When orthorhombic GeTe₄Ti (Cmc2₁, no. 36) is calculated with rVV10, the E_f is -0.3 eV per atom.

When tetragonal CeIr₂Sn₂ (P4/nmm, no. 129) is calculated with HSE06 (remark: doubtful: it includes the strain energy of another functional's geometry), the E_f is -0.9 eV per atom.

When rhombohedral Ga₆N₅P (R3, no. 146) is calculated with PET-OMat-S+D3(BJ) (machine-learned potential), the E_f is -0.5 eV per atom.

When rhombohedral BaSrTe₂ (R3̄m, no. 166) is calculated with r2SCAN, the E_f is -2.1 eV per atom.